formula	symmetry	system	theory	remark	hole effective mass m_h* harmonically averaged over directions [m_0]
HfAl2PbO6	P4/mmm	-	PBE	-	0.449
monoclinic YLiO2	P2_1/c	ε_biax = -1.2% in the (001) plane	GLLB-SC	doubtful	1.535
Nb2AgNaO6	R3	-	vdW-DF2	doubtful	2.038
ScLaO3	P3m1	-	optB86b-vdW	-	2.002
WO3	P2_1/c	-	PBEsol	doubtful	2.246
Pb3ZrTi2O9	Pm	-	PBEsol	doubtful	0.512
Ge2HfSiO6	I4mm	at 6 GPa	PBEsol	-	0.604
AuLiI4	P2_1/c	ε_biax = +1% in the (001) plane	LDA	-	0.823